Simulation summary

r²SCAN predicts that the V_{P}⁰ defect (site 2 of 2) in Rb2P3 (No. 69) (30 atoms per supercell) has a mean outward displacement of first-shell atoms from the defect site of 0.047 Å and a maximum change in position of a host atom of 0.090 Å.

r²SCAN predicts that a neutral Cd vacancy (site 2 of 3) in Mg2Cd3Zn3S8 (Pm) (32-atom cell) has a mean outward displacement of first-shell atoms from the defect site of -0.130 Å and a maximum change in position of a host atom of 0.176 Å.

r²SCAN gives the V_{Ti}⁰ defect in TiTaC2 (No. 123) (32 atoms per supercell) a mean outward displacement of first-shell atoms from the defect site of 0.080 Å and a maximum change in position of a host atom of 0.087 Å.

r²SCAN predicts that the V_{Bi}⁰ defect in Hf6GaBi2 (No. 189) (27 atoms per supercell) has a mean outward displacement of first-shell atoms from the defect site of -0.068 Å and a maximum change in position of a host atom of 0.179 Å.

HSE06 gives a neutral Si-on-Ge antisite in SnGe4SiN8 (I-4) (28-atom cell) a mean outward displacement of first-shell atoms from the defect site of -0.092 Å and a maximum change in position of a host atom of 0.105 Å.

r²SCAN gives the V_{N}⁰ defect (site 1 of 2) in In3NP2 (No. 8) (36 atoms per supercell) a mean outward displacement of first-shell atoms from the defect site of 0.013 Å and a maximum change in position of a host atom of 0.407 Å.

r²SCAN gives the V_{P}⁰ defect in AlPO4 (No. 63) (48 atoms per supercell) a mean outward displacement of first-shell atoms from the defect site of 0.050 Å and a maximum change in position of a host atom of 0.239 Å.

r²SCAN predicts that the In_{Ga}⁰ defect (site 1 of 2) in In3Ga2P4As (No. 8) (30 atoms per supercell) has a mean outward displacement of first-shell atoms from the defect site of 0.144 Å and a maximum change in position of a host atom of 0.151 Å.

r²SCAN+D3(BJ) gives the V_{Cl}⁰ defect (site 4 of 6) in SbBrCl3 (No. 1) (30 atoms per supercell) a mean outward displacement of first-shell atoms from the defect site of 0.918 Å and a maximum change in position of a host atom of 0.980 Å.

r²SCAN predicts that the V_{Mg}⁰ defect (site 3 of 3) in Mg2ZnO3 (No. 65) (48 atoms per supercell) has a mean outward displacement of first-shell atoms from the defect site of 0.139 Å and a maximum change in position of a host atom of 0.145 Å.

r²SCAN gives the V_{Hf}⁰ defect in Ba3YHf2O9 (No. 164) (30 atoms per supercell) a mean outward displacement of first-shell atoms from the defect site of 0.107 Å and a maximum change in position of a host atom of 0.379 Å.

r²SCAN predicts that a neutral N vacancy in ScTiSnN (P63mc) (32-atom cell) has a mean outward displacement of first-shell atoms from the defect site of 0.100 Å and a maximum change in position of a host atom of 0.139 Å.

PBEsol predicts that the V_{K}⁰ defect in CsKAgSb (No. 40) (32 atoms per supercell) has a mean outward displacement of first-shell atoms from the defect site of -0.005 Å and a maximum change in position of a host atom of 0.729 Å.

r²SCAN gives the V_{Pt}⁰ defect (next to 10 Pt) in Pt8Ag (No. 139) (27 atoms per supercell) a mean outward displacement of first-shell atoms from the defect site of -0.089 Å and a maximum change in position of a host atom of 0.394 Å.

PBEsol predicts that the V_{Ti}⁰ defect in CeTi2O6 (No. 162) (27 atoms per supercell) has a mean outward displacement of first-shell atoms from the defect site of 0.206 Å and a maximum change in position of a host atom of 0.425 Å.

r²SCAN gives the S_{Bi}⁰ defect in MnBiS2Cl (No. 62) (40 atoms per supercell) (remark: not the ground state) a mean outward displacement of first-shell atoms from the defect site of 0.163 Å and a maximum change in position of a host atom of 1.041 Å.

r²SCAN gives the V_{Zn}⁰ defect in Zr2AuZn (No. 139) (32 atoms per supercell) a mean outward displacement of first-shell atoms from the defect site of -0.007 Å and a maximum change in position of a host atom of 0.148 Å.

r²SCAN predicts that the V_{Ge}⁰ defect in Ti3Ir2Ge3 (No. 189) (24 atoms per supercell) has a mean outward displacement of first-shell atoms from the defect site of -0.029 Å and a maximum change in position of a host atom of 0.200 Å.

r²SCAN predicts that a neutral Te vacancy (site 4 of 6) in SnGe2Te3 (Cm) (36-atom cell) has a mean outward displacement of first-shell atoms from the defect site of -0.228 Å and a maximum change in position of a host atom of 0.972 Å.

r²SCAN gives a neutral C vacancy (site 1 of 5) in Hf6TiC5N2 (Cm) (42-atom cell) a mean outward displacement of first-shell atoms from the defect site of 0.152 Å and a maximum change in position of a host atom of 0.220 Å.

r²SCAN predicts that the V_{Sb}⁰ defect (site 1 of 2) in Sc4Sb3Te (No. 65) (32 atoms per supercell) has a mean outward displacement of first-shell atoms from the defect site of 0.029 Å and a maximum change in position of a host atom of 0.032 Å.

r²SCAN predicts that a neutral Hf-on-Ge antisite in HfGe3Si2N8 (R3m) (28-atom cell) has a mean outward displacement of first-shell atoms from the defect site of 0.101 Å and a maximum change in position of a host atom of 0.131 Å.

r²SCAN gives the Pd_{La}⁰ defect (12-fold site) in La2Pd5Ge2 (No. 123) (36 atoms per supercell) a mean outward displacement of first-shell atoms from the defect site of -0.122 Å and a maximum change in position of a host atom of 0.158 Å.

r²SCAN predicts that the V_{Cd}⁰ defect (site 1 of 6) in Cd6S5Te (No. 8) (36 atoms per supercell) has a mean outward displacement of first-shell atoms from the defect site of -0.058 Å and a maximum change in position of a host atom of 0.202 Å.